delta-WN in P-6m2
functional: DFT (LDA)
elastic Debye temperature: 524.6 K

Ga4Al3As7 in Cm, Cm order with 48% unlike pairs
functional: GFN1-xTB (tight binding)
elastic Debye temperature: 294.9 K

ScAlO3 in Imma
functional: MACE-MPA-0 (machine-learned potential)
elastic Debye temperature: 724.2 K

ordered Sn0.5Ge1.5SiN4 in Pm
functional: SevenNet-l3i5 (machine-learned potential)
elastic Debye temperature: 542.7 K

Au3AsS3 in R3c
functional: DFT-PBEsol
elastic Debye temperature: 139.6 K

HfSi4C5 in I-4
functional: DFT-PBEsol
elastic Debye temperature: 669.5 K

ordered Ge1.5Si1.5N4 in C2
functional: SevenNet-0 (machine-learned potential)
elastic Debye temperature: 749.9 K

Co in Fm-3m
functional: DFT-PBE
elastic Debye temperature: 507.3 K
expt.: Debye temperature 410 K (cubic)